DFT results

Formula	Symmetry	Method	Remark	Highest-frequency Γ mode without LO–TO splitting [cm^-1]
calcium silver gold oxide (Ca2AgAuO4)	C2/m	r2SCAN	without LO-TO splitting	522
ZnCd4S4Te	Imm2	Stillinger-Weber (force field)	without LO-TO splitting	428